Li₆SbBi (R3̄m, #166) (ε_biax = +1% in the (0001) plane, all other strains zero) was studied in GGA-PBEsol, where its m_e* equals 0.35 mₑ. Na2Hf3Cl8 (R3m) was studied in r2SCAN meta-GGA (remark: doubtful), where its m_e* equals 1.32 mₑ. Within GGA-PBEsol, AuNa₂KO₂ (I4mm, #107) (remark: doubtful) is found to have a m_e* of 1.02 mₑ. ZrHf₃S₈ (P2/m, #10) was studied in WC (remark: doubtful), where its m_e* equals 0.53 mₑ. AgLi₇O₄ (P4̄3m, #215) was studied in GGA-PBEsol, where its m_e* equals 0.53 mₑ. Al₂AsSb (Pmm2, #25) was studied in GGA-PBEsol, where its m_e* equals 0.16 mₑ. NbTaLiAgO₆ (R3, #146) was studied in DFT-LDA, where its m_e* equals 1.13 mₑ. SnSi₄Ge₅ (Cm, #8) (+0.8% uniaxial deformation along [001]) was studied in GGA-PBEsol (remark: doubtful: the gap is so narrow that the bands may be inverted), where its m_e* equals 0.23 mₑ.